At the r2SCAN + spin-orbit coupling level, n-type carriers in rhombohedral dilithium molybdate (Li₂MoO₄) (#148) (remark: The electrons are so heavy that they may hop rather than move in bands, which the calculation assumes) shows a Seebeck coefficient α for a doping density of 1e+18/cm³ at 900 K of -899 μV K⁻¹, a Seebeck coefficient α for a doping density of 1e+19/cm³ at 900 K of -701 μV K⁻¹, a Seebeck coefficient α for a doping density of 1e+20/cm³ at 900 K of -502 μV K⁻¹ and a Seebeck coefficient α for a doping density of 1e+21/cm³ at 900 K of -304 μV K⁻¹.